scandium zinc aluminum oxide ScZnAlO4 (space group R3m, no. 160) by PET-OMat-S (machine-learned potential) -> bulk modulus K 171 GPa
Mg2Hg4TeSe5 (space group Cm) by GGA-PBEsol -> bulk modulus K 47 GPa
ordered Ba1.5Sr0.5BiInS5 (space group Cm, no. 8) by GGA-PBEsol -> bulk modulus K 44 GPa
SrCu2Sn intermetallic (space group R-3m, no. 166) by MACE-MPA-0 (machine-learned potential) -> bulk modulus K 49 GPa
HfRh6Ga intermetallic (space group P4/mmm, no. 123) by GGA-PBEsol -> bulk modulus K 245 GPa
TiAuIn intermetallic (space group F-43m, no. 216) by GGA-PBEsol -> bulk modulus K 119 GPa
ordered InP0.25As0.5Sb0.25 (space group P-42m, no. 111) by r2SCAN meta-GGA -> bulk modulus K 54 GPa
RuNiCu intermetallic (space group P3m1, no. 156) by GGA-PBEsol -> bulk modulus K 235 GPa
Nb4WCN4 (space group P-6m2, no. 187) by PET-OMat-S (machine-learned potential) -> bulk modulus K 310 GPa
cesium copper gold bromide Cs2CuAuBr6 (space group I4/mmm, no. 139) by MACE-MPA-0 (machine-learned potential) -> bulk modulus K 12 GPa
Cs2SrSe2O8 (space group R-3m) by GGA-PBEsol -> bulk modulus K 33 GPa
AgZn2AlSO3 (space group Cm, no. 8) by GGA-PBEsol -> bulk modulus K 112 GPa
PtPbPO6 (space group P312) by HSE06 hybrid DFT -> bulk modulus K 142 GPa
Ca2VI6 (space group P-31m) by PET-OMat-S+D3(BJ) (machine-learned potential) -> bulk modulus K 15 GPa
La4Sc intermetallic (space group I4/m, no. 87) by PET-MAD-S 1.6 (machine-learned potential) (remark: doubtful: it relaxed to a cell whose proportions differ from the given one's by over 8%) -> bulk modulus K 34 GPa
strontium copper silver arsenide Sr3Cu2AgAs3 (space group R32, no. 155) by GGA-PBEsol -> bulk modulus K 62 GPa